Ni substituting for Ru at the Σ3 (111)[1-10] symmetric tilt grain boundary in CsCl-type RuAl, one solute atom per 0.62 nm²
functional: RPBE
remark: not checked against measurements
impurity segregation energy at the most favourable site with respect to a substitutional lattice site in bulk RuAl (negative = exothermic): 0.15 eV